SrCaBiTaO₆ (P2₁), (101̄) face
functional: r²SCAN
surface energy: 0.77 J/m²

Tl₂CS₃ (C2/c), (010) face
functional: r2SCAN+rVV10
surface energy: 0.30 J/m²

Mg3Se2S (P-3m1), (01-13) surface
functional: r2SCAN+rVV10
surface energy: 0.70 J/m²

Mg₃Pt₁₇Ga₄ (Pmmm), (110) face
functional: r²SCAN
surface energy: 1.76 J/m²